compound  space group  case  functional  result
tetragonal lead(II) titanate  -  +1.5% uniaxial deformation along [110]  B3LYP  theoretical smallest direct gap 4.478 eV
BaAl<sub>2</sub>HfO<sub>6</sub>  P4/mmm, #123  -  GGA-PBEsol  mean electron mass 0.53 electron masses